Computed values

r²SCAN predicts that a LaPt2/Ge(110) Schottky contact has a specific interface energy γi of 0.43 J/m^2.
r²SCAN+rVV10 predicts that I4_1/amd Sn(100) on top of Pnma ThS2(100) (remark: this method failed a lab check: work of separation) has a work of interfacial separation of 0.44 J/m^2.
r²SCAN+rVV10 with HSE06 band edges predicts that the Cmcm BaCu4S3(010)/R-3m RbLuO2(10-14) interface has a valence band offset (BaCu4S3 relative to RbLuO2) of 1.74 eV and a conduction band offset (BaCu4S3 relative to RbLuO2) of -2.56 eV.
r²SCAN+rVV10 with HSE06 band edges gives Fd-3m Bi2Ir2O7(100) on a P2_1/c La2SiO5(100) substrate (remark: this method failed a lab check: a barrier's change between two metals on one substrate) an electron barrier height of 3.31 eV and a hole barrier height of 2.94 eV.
r²SCAN+rVV10 with HSE06 band edges predicts that R-3m Sb(0001) on R3m KBrO3(11-20) (remark: this method failed a lab check: a barrier's change between two metals on one substrate) has an electron barrier height of 1.68 eV and a hole barrier height of 3.10 eV.
r²SCAN+rVV10 predicts that P6/mmm NbAu2(10-10) on top of Pm-3m SrMnO3(111) has a shortest distance across the interface of 1.95 Å and an interface dipole (ID) of 0.21 eV.
r²SCAN+rVV10 with HSE06 band edges predicts that the P6_3mc CdSe(0001)A/P4mm PbTiO3(100) interface has a valence band offset (CdSe relative to PbTiO3) of 0.87 eV and a conduction band offset (CdSe relative to PbTiO3) of -0.53 eV.
HSE06 + spin-orbit coupling gives GaAs0.75P0.25/In0.5Al0.5P on GaAs(001) a conduction band offset (In0.5Al0.5P relative to GaAs0.75P0.25) of 0.008 eV, a valence band offset (GaAs0.75P0.25 relative to In0.5Al0.5P) of 0.685 eV, a calculated bandgap of GaAs0.75P0.25 of 1.506 eV and a calculated bandgap of In0.5Al0.5P of 2.199 eV.
a dielectric-dependent hybrid + spin-orbit coupling predicts that K0.5Ag0.5TaO3/Sr0.5Pb0.5Sn0.25Ge0.75O3 on Sr0.5Pb0.5Sn0.25Ge0.75O3(001) (remark: this method failed a lab check: barrier for electrons) has a conduction band offset (Sr0.5Pb0.5Sn0.25Ge0.75O3 relative to K0.5Ag0.5TaO3) of -1.070 eV.
r²SCAN predicts that B in place of Si at the interface of β-Si3N4 on Si(111) (1.95×10¹⁴ per cm²) (remark: another sort of site lies lower; a nearly equal site gives another shift; an idealized interface; this method failed its lab check) has an energy of the substitutional solute deep inside the Si region, relative to the primary interface site of 0.13 eV, an energy change on moving the solute from the main interface site to a substitutional site in the 6th Si atomic layer of 0.10 eV, an E(Si site, 3rd atomic layer of Si) − E(main interface site) of 0.00 eV, a ΔE (substituting for Si in Si atomic layer 2, relative to the main interface site) of 0.01 eV, an energy on the substitutional site in the first atomic layer of Si relative to the main interface site of 0.05 eV and a −E_seg for a dopant on the N site in bulk β-Si3N4, with E_seg = E(main interface site) − E(bulk) of 1.37 eV.
r²SCAN gives a-SiO1.45N0.36 in contact with Si (remark: a learned potential made the glass; this method failed its lab check) a dielectric film density of 2.407 g/cc and a relative permittivity of the insulating film at optical frequencies of 2.474.
r²SCAN+rVV10 predicts that Fd-3m LuRh2(110) on top of Fm-3m Cs2TeCl6(110) has a shortest distance across the interface of 2.53 Å and an interface dipole (ID) of -0.03 eV.